Computed values

Within r2SCAN on r2SCAN+rVV10 geometries, a surface Ga atom (bonded to 3 O, and to Br of the adsorbate; 1.1 Å below the adsorbate-free surface's top heavy atom) beside reacted HBr (split into Br (on Ga) and H (on O)) on amorphous InGaZnO4 with 6.9 OH per nm² (coverage 0.86 per nm²) (remark: one small patch, and a learned potential made the glass; the surface is metastable, as it has a lower form; other products may be lower) is found to have a Bader atomic charge q(Ga) in the electronic ground state of 1.78 e and a Bader charge on Ga in the core-hole state, including the charge of the hole of 2.12 e.
As(Ga) in wurtzite gallium(III) nitride [P63mc] (charge +2, atom: Ga with 4 N at 1.92 to 2.04 Å, 3.2 Å from the defect) was studied in r²SCAN, where its ground-state q_Bader(Ga) equals 1.62 e and its Bader charge difference Δq of Ga (defective minus pristine crystal) equals 0.01 e.
The Ge(Ga)-V(O) complex in β-gallium(III) oxide [C2/m] (charge +1, on the O site with 3 Ga at 1.84 to 1.94 Å and the Ga site with 4 O at 1.84 to 1.87 Å, atom: Ga with 3 O at 1.84 to 1.87 Å and 1 Ge at 2.58 Å, 1.7 Å from the defect) was studied in r²SCAN, where its ground-state q_Bader(Ga) equals 1.61 e and its Bader charge difference Δq of Ga (defective minus pristine crystal) equals -0.30 e.
Within r²SCAN, B(Ga) in zinc-blende gallium(III) arsenide [F-43m] (charge 0, atom: Ga with 4 As at 2.45 to 2.49 Å, 3.9 Å from the defect) is found to have a ground-state q_Bader(Ga) of 0.66 e and a Bader charge difference Δq of Ga (defective minus pristine crystal) of -0.01 e.
one Ga atom on free-standing monolayer h-BN with a four-atom hole (one N and its three neighbours) (where it lands) was studied in r2SCAN+rVV10, where its q_Bader(Ga) equals 1.57 e, its μ_Ga (Hirshfeld) equals 0.00 μ_B, its total magnetisation equals 1 μ_B and its minimum Ga–N separation equals 1.81 Å.
Within r²SCAN, gallium interstitial in amorphous Al2O3 (defect charge +1, ensemble average over cells) (remark: a learned potential made the glass) is found to have a Bader atomic charge of Ga at the migration starting point of 0.74 e, a total magnetisation at the starting point of the migration path of 0 μ_B, a nearest-neighbor distance of Ga in the initial state of migration of 1.97 Å and a deformation energy of the glass, initial site of the hop of 2.33 eV.
Ga substituting for In at the (111) coherent twin boundary in indium(III) phosphide [F-43m] (rotation-type twin, total supercell charge 0) was studied in r2SCAN (VASP), where its QTAIM charge of Ga in the site adjacent to the fault plane equals 0.9 e, its minimum Ga–P separation for the site nearest the fault plane equals 2.408 Å, its off-center displacement of Ga at the site closest to the fault plane equals 0.00 Å, its Q_Bader(Ga), far from the fault equals 0.9 e, its distance from Ga to its nearest P neighbor in the bulk-like region far from the fault equals 2.407 Å and its distance of the Ga atom from its ideal site in the bulk-like region far from the fault equals 0.00 Å.
Decohesion at a (0001) layer of gallium atoms substituting for cobalt in cobalt [P63/mmc] (Ga coverage 4.78 atoms nm⁻² or 1 per 4 primitive 1×1 cells, no net cell charge, cleavage through a 1.98 Å interlayer gap, Ga on the relaxed free surface after separation) was studied in PBEsol, where its Ga Bader charge equals 0.17 e, its nearest Ga–Co separation equals 2.483 Å, its height of gallium relative to the outermost substrate atom equals 0.36 Å and its local magnetic moment on Ga equals 0.04 μ_B.